DFT results

r²SCAN+rVV10 run on Tl₃AgZr₂Se₆ (C2/m) finished: computed least direct gap = 1.05 eV, computed band gap with spin-orbit coupling = 0.74 eV
DFT-r2SCAN run on CuTh2(PO4)3 (C2/c) finished: electron mass (along c) = 2.0 m_e, electron mass (along b) = 4.0 m_e, electron mass (normal to the bc plane) = 16 m_e
DFT-r2SCAN run on ErZnGa (P6₃/mmc) finished: resistivity times mean free path along worst axis = 34.4 ×10⁻¹⁶ Ω m²
r²SCAN+rVV10 shifted to the HSE06 gap run on YInTe₂ (C2/m) finished: refractive index at 589 nm (along b) = 3.56, refractive index at 589 nm (perpendicular to the bc plane) = 4.05, refractive index at 589 nm (along c) = 4.49
r²SCAN + SOC run on SrPbSiS₄ (P2₁/m) finished: valence spin splitting = 0.00 meV, valence spin splitting coefficient α = 0.00 eV Å, conduction spin splitting = 0.00 meV, conduction spin splitting coefficient α = 0.00 eV Å
DFT-r2SCAN run on La₅Au (P4/mmm) finished: states at Fermi level with spin-orbit coupling = 1.11 per eV per atom
DFT-r2SCAN run on Sr8Pd2Au (C2/m) finished: elastic constant (C46) = 2.8 GPa
DFT-r2SCAN run on Y₇Zn₂Te₂ (Imm2) finished: density = 5.43 g/cm³
DFT-r2SCAN run on W₂MnFe₃ (R3̄m) finished: resistivity times mean free path along worst axis = 43.3 ×10⁻¹⁶ Ω m²
DFT-r2SCAN run on Au3Sb (Pnma) finished: interband ε2 (3 eV) = 11, interband ε2 (5 eV) = 5.6
r²SCAN+U+rVV10 run on C₂H₁₄F₄N₂O₂V (P1̄) finished: net moment = 0.04 μB per atom
DFT-r2SCAN run on Fe₂PdAu (P4/mmm) finished: interband ε2 (3 eV) = 11, interband ε2 (5 eV) = 5.8
DFT-r2SCAN run on YbBiO4 (P2/c) finished: sizes of spin moments (with spin-orbit coupling, Yb) = 0.86 μB
DFT-r2SCAN run on Cd3GeO5 (P4/nmm) finished: hole mass (in the ab plane) = 1.4 m_e, hole mass (along c) = 3.4 m_e
DFT-r2SCAN run on Sr₂CaAu₄Sn₃ (P4̄m2) finished: computed band gap = 0.00 eV
r²SCAN+rVV10 run on Ba2CdZnSb2F2 (P-4m2) finished: volume = 24.7 Å³ per atom
DFT-r2SCAN run on BaZn2(AsO4)2 (R-3) finished: mean electron mass = 0.40 electron masses
DFT-r2SCAN run on CuAg₁₂Au₃ (P4/mmm) finished: states at the Fermi level per eV per atom of its element (Cu 3d) = 0.080, states at the Fermi level per eV per atom of its element (Ag 4d) = 0.041, states at the Fermi level per eV per atom of its element (Au 5d) = 0.062
r²SCAN+rVV10 run on KAuSe₅ (Ibam) finished: mean electron mass = 0.56 electron masses
DFT-r2SCAN run on La3Ga2Si4 (C2/m) finished: colour CIELAB (L*) = 76, colour CIELAB (a*) = 1, colour CIELAB (b*) = 8, colour CIELAB (C*) = 8
DFT-r2SCAN run on ThMgSn (I4/mmm) finished: unscreened plasma energy of free electrons = 3.37 eV, least unscreened plasma energy over polarisations = 2.23 eV, lowest plasmon = 13.62 eV, sunlight absorbed by an opaque piece = 47 %, daylight through a 10 nm film = 22 %, width of hyperbolic range = 0.00 eV
DFT-r2SCAN run on Co₃GeSb₅ (P2/m) finished: states at the Fermi level = 0.11 per eV per atom
r²SCAN+rVV10 run on La6Pt2AsSe3 (C2/m) finished: electrons per atom (filled shells, As 4s) = 1.5, band centre from the Fermi level (filled shells, As 4s) = -10.45 eV, electrons per atom (filled shells, As 4p) = 3.8, band centre from the Fermi level (filled shells, As 4p) = -2.43 eV, electrons per atom (filled shells, Se 4p) = 4.5, band centre from the Fermi level (filled shells, Se 4p) = -3.96 eV
r²SCAN+rVV10 run on La₈Sb₄AsSe₃ (R3̄m) finished: unscreened plasma energy of free electrons = 3.53 eV, lowest plasmon = 1.11 eV, width of clear window above plasmon = 0.22 eV, sunlight absorbed by an opaque piece = 64 %, daylight through a 10 nm film = 48 %, width of hyperbolic range = 0.00 eV
DFT-HSE06 run on SrAg₂PdF₆ (P2₁/c) finished: computed least direct gap = 3.22 eV, computed band gap with spin-orbit coupling = 3.11 eV
DFT-r2SCAN run on Sc₂V₄Co₃C₃ (C2/c) finished: plasma frequency = 1.45 eV, rms Fermi velocity = 1.45 ×10⁵ m/s, resistivity times mean free path = 37.9 ×10⁻¹⁶ Ω m², lowest plasma frequency = 0.81 eV, highest plasma frequency = 1.72 eV, resistivity times mean free path along best axis = 29.0 ×10⁻¹⁶ Ω m²
DFT-r2SCAN run on La₂MgIn (P4/mmm) finished: reflectance (450 nm) = 59 %, reflectance (550 nm) = 57 %, reflectance (633 nm) = 58 %, reflectance (650 nm) = 58 %
DFT-r2SCAN run on NiPd4Pt (P2/m) finished: resistivity times mean free path along worst axis = 9.80 ×10⁻¹⁶ Ω m², spin polarisation of current = 19 %
DFT-r2SCAN run on Zr₅Al (Cm) finished: interband ε2 (0.5 eV) = 101, interband ε2 (0.75 eV) = 71, interband ε2 (1 eV) = 52, interband ε2 (1.25 eV) = 38, interband ε2 (1.5 eV) = 31, interband ε2 (2 eV) = 23
DFT-r2SCAN run on BaSn2O3 (C2/c) finished: computed least direct gap = 1.79 eV, computed band gap with spin-orbit coupling = 1.37 eV
DFT-r2SCAN run on Ba₂Rh₅B₄ (Fmmm) finished: colour CIELAB (L*) = 72, colour CIELAB (a*) = 2, colour CIELAB (b*) = 5, colour CIELAB (C*) = 5
DFT-r2SCAN run on PbTiO₃ (lead titanate) (P2/c) finished: mean Bader basin volume (Pb) = 25.1 Å³, mean Bader basin volume (Ti) = 8.4 Å³, mean Bader basin volume (O) = 17.2 Å³